Computed values

compound	theory	result
Ga for Si in the film (site 4, with 6 Ti and 2 Si as neighbours) at a contact of amorphous Ti0.50Si0.50 on Si, sample 15	r2SCAN (our DFT code, on VASP's structure)	ΔE_seg (bulk reference) -0.79 eV; ΔSBH for electrons -0.091 eV
substitutional B on Si site 2 (3 Hf and 3 Si neighbors) in layer 1 of the a-Hf0.50Si0.50/Si interface (sample 3)	HSE06 (our DFT code, unrelaxed, spin orbit: False)	ΔE_seg (bulk reference) -1.61 eV; ΔSBH for electrons 0.141 eV
3-fold supercell of the rhodium Σ = 19 (331) grain boundary (form II) with H occupying interstice 2 and O in place of the tightly packed host atom	r2SCAN	E_seg per defect -0.54 eV; grain-boundary energy γGB 1.03 J/m2; excess volume 0.569 angstrom; area-specific resistance 0.545 fΩ m²
P diffusion via the Se-Si¹⁺-O pathway (Se substituting for Si⁰) at the SiO2/Si(110) interface (model A, -1.2% strain, entry 27, d(Si-Si) = 2.33 Å, ∠Si-O-Si = 143°)	r2SCAN (CP2K, relaxed, spin orbit: False)	activation barrier Ea for the diffusion jump 1.57 eV
the insertion of GeH2 into H3Si-NH2	CCSD(T) at the basis limit	BE of the complex 78.87 kJ/mol; ΔE‡_ins 4.39 kJ/mol; energy change of the reaction -111.40 kJ/mol
Ge hopping along Si²⁺-O-C(for Si³⁺) at a Si(110)/SiO2 interface, model D (across 12: Si-O-Si 134°)	r2SCAN (VASP, relaxed, arrangements: 3, cutoff ev: 600, force limit: 0.015, mesh: 3)	formation energy referenced to the atom in crystalline Si 2.42 eV
O/Cr(110) system at an applied strain of +3%	the mean of r2SCAN and BEEF-vdW	O chemisorption energy at 1/4 ML -4.58 eV; incremental adsorption energy of O from 1/4 to 1/2 ML coverage -3.94 eV; O adsorption energy (θ = 1/2 → 1 ML) -3.05 eV; work function change at 1/4 ML 0.09 eV; ν(O–surface) at 1/4 ML coverage 503 cm⁻¹; energy change ΔE for reversing the order of the top two layers beneath an oxygen adlayer 0.00 eV/atom
a Σ11(113) grain boundary in Rh with N in hole 1, in a 2-fold cell	HSE06 (our DFT code, on a learned potential's structure, coarse mesh)	E_seg per defect -0.38 eV